Computed values

An In atom (bonded to 5 O; 3.19 Å from the defect) at interstitial H (charge +1; as a hydroxyl; nearest metals Ga at 2.4 Å, Zn at 2.6 Å, Ga at 3.2 Å, In at 3.2 Å and Ga at 3.4 Å) in low-density amorphous InGaZnO4 (4.75 g/cm³) was studied in r²SCAN (remark: not checked against measurements; a learned potential made the glass; includes a lasting rearrangement of the glass; without the cell's charged background, about 0.2 eV higher per unit of positive charge; with the core hole its sign may differ), where its initial-state indium 1s core-electron binding energy minus its mean value in the film without defects equals -0.34 eV and its initial-state indium 1s core-electron binding energy minus that of the same atom without the defect equals -0.02 eV.